| compound | case | method | remark | difference of the Ta 4f binding energy from that of gaseous TaF5 (the solid's counted from the Fermi level, and the gas's from the vacuum level) [eV] | core-level Ta 4f binding-energy shift (relative to the mean line inside the electrode) [eV] |
|---|---|---|---|---|---|
| m-HfO₂(001) between two TaN(001) contacts | Ta atom (bonded to 5 N at 2.06 to 2.55 Å and 1 Hf at 3.30 Å; in the electrode's outer plane) in a stack | LAK ΔSCF on r2SCAN geometries | atoms' shifts narrowly missed their lab check; one small model of the interface; the stack has a lower, rebuilt form | -11.70 | 0.17 |